{"compound": "Ba3FeO4", "space_group": "R-3c", "method": "r²SCAN+rVV10", "maximum local spin moment [μ_B]": 3.212}
{"compound": "(311) CrIr3 surface", "space_group": "Pm-3m, no. 221", "system": "6.8 Å film", "method": "PET-OMat-S (machine-learned potential)", "specific surface energy [J/m^2]": 2.96}
{"compound": "Mo3RuFe8", "space_group": "P3m1, no. 156", "system": "neutral V_Mo (next to 12 Fe and 4 Mo), 36-atom cell", "method": "r2SCAN meta-GGA", "remark": "doubtful", "average outward displacement of the defect's nearest neighbors [Å]": -0.015, "max. displacement of host atoms [Å]": 0.065}
{"compound": "Cs2PbCl6", "space_group": "P-3m1", "method": "N12", "remark": "doubtful", "directionally averaged hole effective mass (harmonic mean) [m₀]": 3.940}
{"compound": "NbMo3Se6Te2", "space_group": "P3m1, no. 156", "system": "neutral V_Te (site 2 of 2), 36-atom cell", "method": "r2SCAN meta-GGA", "near-Fermi-level density of states (DOS, window half-width ≈ 0.4 eV) [states/eV per atom]": 0.261}
{"compound": "La3Ta2N6", "space_group": "I4/mmm", "method": "r2SCAN meta-GGA", "near-Fermi-level density of states (DOS, window half-width ≈ 0.4 eV) [states/eV per atom]": 0.199}
{"compound": "Sr2Rh5Zn5", "space_group": "Pmmm, no. 47", "system": "neutral Rh_Zn (next to 4 Rh and 4 Zn), 24-atom cell", "method": "DFT (PBEsol)", "near-Fermi-level density of states (DOS, window half-width ≈ 0.4 eV) [states/eV per atom]": 0.832}
{"compound": "La3In2Ge", "system": "thin (10-10)-oriented layer, about 9 Å thick (on the ordered crystal's own axes), with Ga for the outermost In", "method": "DFT (PBEsol)", "theoretical band gap E_g [eV]": 0.00}
{"compound": "Y2SSe2", "space_group": "Immm", "system": "(010) surface, 5.6 Å film", "method": "HSE06 hybrid DFT", "specific surface energy [J/m^2]": 0.37}
{"compound": "ScOCl", "space_group": "Pmmn", "system": "sheet, 2 layers", "method": "SevenNet-l3i5+D3(BJ) (machine-learned potential)", "energy of cleavage [J/m^2]": 0.22}
{"compound": "TaRhNi4", "space_group": "F-43m, no. 216", "system": "neutral Rh_Ni, 24-atom cell", "method": "r2SCAN meta-GGA", "near-Fermi-level density of states (DOS, window half-width ≈ 0.4 eV) [states/eV per atom]": 1.011}
{"compound": "Sr4IrRuO8", "space_group": "Cmmm, no. 65", "method": "HSE06 hybrid DFT", "remark": "doubtful: it includes the strain energy of another functional's geometry", "formation energy referenced to the I4/mmm phases of Sr2RuO4 and Sr2IrO4 [meV per atom]": -66.54}
{"compound": "Mg2HgZnSe4", "space_group": "I-42m", "system": "(100) surface, 11.9 Å film", "method": "DFT (PBEsol)", "E_vac − E_VBM [eV]": 5.69}
{"compound": "InGeGaTe3", "space_group": "P3m1, no. 156", "system": "Zn_Ga, 1 in 4", "method": "r2SCAN meta-GGA", "near-Fermi-level density of states (DOS, window half-width ≈ 0.4 eV) [states/eV per atom]": 0.343}
{"compound": "Ba2PtSi", "space_group": "Amm2, no. 38", "method": "r2SCAN meta-GGA", "near-Fermi-level density of states (DOS, window half-width ≈ 0.2 eV) [states/eV per atom]": 0.493}
{"compound": "ordered Hf0.75Ti0.25SeTe", "space_group": "P3m1, no. 156", "system": "P_Se (site 3 of 4), 1 in 12", "method": "rVV10", "substitution energy [eV]": 1.19}